Computed values

compound  symmetry  system  method  remark  computed band gap [eV]  measured
K1 O2 Y1  P63/mmc  -  DFT-LDA  -  4.05  -
Si3GeTe4I4  P1  -2.25% biaxial strain in the (010) plane  sX-LDA  -  0.90  -
Ag2 Au1 Co1  R3m  -  HSEsol  -  0.00  -
As1 Au1 Ba2  R-3m  lattice fixed to that of Ba2AuP  r2SCAN+D4  -  0.70  -
Au1 Br3 Cl1 Rb2  Amm2  -  hybrid DFT (HSE06)  -  0.00  -
AlBr2I  P-1  at 6 GPa  rVV10  -  2.28  -
Al1 Cs2 H6 Na1  Fm-3m  -  DD-RSH-CAM  -  4.31  -
Ge1 N1 Sc2 Ti1  P4/mmm  lattice fixed to that of Sc2TiSnN  BEEF-vdW  -  0.00  -
Al2 C2 Hf1 V3  P3m1  -  PBEsol+DMFT  -  0.00  -
Al1 Ga3 N3 P1  R3m  -  M05  -  1.74  -
Ge1 Mg1 O6 Sc2  P-3m1  biaxially strained by -1.6% in the (0001) plane  DFT (PBEsol)  doubtful: the gap is so narrow that the bands may be crossed or inverted  0.02  -
Ga1 Li3 O8 P2  C2/m  -  hybrid DFT (HSE06)  -  6.32  -
F6 Rh1 Y1  R-3  -  hybrid DFT (HSE06)  -  4.49  -
zincblende magnesium selenide  -  -  hybrid DFT (HSE06)  -  3.65  band gap = 4.05 eV (zinc blende, 300 K)
Pd1 Pt1 Y2  Fm-3m  -  hybrid DFT (HSE06)  -  0.00  -
Cs1 Ga1 Se2  C2/c  -  RS-DDH  -  4.20  -